Formula  Symmetry  Case  experiment  Theory  Result
Sc₅GeS₅  -  (100)-oriented film, about 11 Å thick, orientation given in the ordered crystal's axes, with yttrium in place of the outermost scandium  -  HSE  DOS near E_F (about ±0.2 eV) 0.229 states/eV per atom
CaY₂Au₂AgIn₃  Imm2, no. 44  -  -  r²SCAN  computed electronic band gap 0.00 eV
ZrNi4P2  P42/mnm  -  -  MACE-MPA-0 (machine-learned potential)  V/N 12.4 Å^3/atom
ordered Nb₂In₀.₅Ga₀.₅B  P-6m2, no. 187  Pb on the In site, 1-in-4 replacement  -  HSE  DOS near E_F (about ±0.4 eV) 0.270 states/eV per atom
NiCu₄Al₂  R3m, no. 160  -  -  EAM (force field)  lowest q = 0 optical phonon frequency ν_opt (minus sign if imaginary) 31.74 cm⁻¹
Sr₃LaTaAl₃O₁₂  Amm2, no. 38  neutral Al vacancy (site 2 of 2), cell size N_atoms = 40  -  r²SCAN  average nearest-neighbor outward relaxation at the defect site 0.134 Å; maximum displacement of a host atom from its unrelaxed position 0.202 Å
(110)-oriented Al₂SbBi surface  I-42d, no. 122  8.8 Å thick film  -  HSE  γ_surf 0.53 J/m²
AuAg  Pmma, no. 51  -  Ag0.5Au0.5 (alloy, Fm-3m): formation enthalpy = -0.95 kcal/mol (solid solution)  AM05  enthalpy of formation -0.05 eV per atom